Simulation summary

Within HSE06-D3(BJ)//r²SCAN+rVV10, HfCl4 adsorbed on a full inhibitor layer of pinacolborane (bound by HBpin + H* → BC6H12O2* + H2; 1.7 per nm²), less one molecule per cell, on NH₂/NH-terminated amorphous Si₃N₄ (4.3 NH₂/nm², 4.3 NH/nm²) (1.16 nm² cell) (remark: not checked against measurements; one patch of a glass that a learned potential made; the slab has a lower form) is found to have an adsorption energy for molecular (undissociated) adsorption, negative if favorable of -2.31 eV.
Within rev-vdW-DF2//r²SCAN+rVV10, bis(diethylamino)silane adsorbed on a full inhibitor layer of butanethiol (bound by BuSH → C4H9S* + ½ H2; 6.1 per nm²), less one molecule per cell, on pristine W(110) (1.48 nm² cell) (remark: not checked against measurements; the reference layer relaxed to a lower form) is found to have an adsorption energy for molecular (undissociated) adsorption, negative if favorable of -0.55 eV.
HfCl4 adsorbed on a full inhibitor layer of p-toluidine (bound by toluidine + OH* → C7H8N* + H2O; 4.2 per nm²), less one molecule per cell, on non-crystalline HfO₂ with 6.7 surface OH groups per square nanometer (1.19 nm² cell) was studied in ωB97M-V//r²SCAN+rVV10 (remark: not checked against measurements; includes a rearrangement of the surface; it binds more strongly between the inhibitors; one patch of a glass that a learned potential made), where its adsorption energy for molecular (undissociated) adsorption, negative if favorable equals -1.22 eV.
Within optB88-vdW//r²SCAN+rVV10, (1,3-cyclohexadiene)(methylcyclopentadienyl)iridium adsorbed on non-crystalline SiO₂ with 4.1 surface OH groups per square nanometer (1.45 nm² cell) (remark: not checked against measurements; one patch of a glass that a learned potential made; the slab has a lower form) is found to have an adsorption energy for molecular (undissociated) adsorption, negative if favorable of -1.30 eV.
Within RPBE//r²SCAN+rVV10, Co(CO)3(NO) adsorbed on bare TiN(100) (1.16 nm² cell) (remark: not checked against measurements; its electronic state is in doubt; the adsorbed molecule has a nearly broken bond) is found to have an adsorption energy for molecular (undissociated) adsorption, negative if favorable of -0.22 eV.
Tetrakis(dimethylamido)hafnium adsorbed on a full inhibitor layer of (dimethylamino)dimethyl(octyl)silane (bound by SiMe2(nOct)(NMe2) → SiC12H28N* + ½ H2; 1.9 per nm²), less one molecule per cell, on bare Ru(0001) (1.57 nm² cell) was studied in optB88-vdW//r²SCAN+rVV10 (remark: not checked against measurements; a better pose may have been missed; the reference layer relaxed to a lower form), where its adsorption energy for molecular (undissociated) adsorption, negative if favorable equals -1.28 eV.
MoCl5 adsorbed on a full inhibitor layer of butanethiol (bound by BuSH → C4H9S* + ½ H2; 5.9 per nm²) on pristine Cu(100) (1.01 nm² cell) was studied in r²SCAN+rVV10 (remark: not checked against measurements; the adsorbed precursor is ionized, so this holds only at about one per cell), where its adsorption energy for molecular (undissociated) adsorption, negative if favorable equals -1.44 eV.
Bis(tert-butylimido)bis(dimethylamido)molybdenum adsorbed on bare cubic TaN(100), distorted (1.54 nm² cell) was studied in rev-vdW-DF2//r²SCAN+rVV10 (remark: not checked against measurements; a structure isn't fully relaxed; its electronic state is in doubt; the adsorbed molecule has a nearly broken bond; the ideal slab's distortion is peculiar to this cell), where its adsorption energy for molecular (undissociated) adsorption, negative if favorable equals -5.66 eV.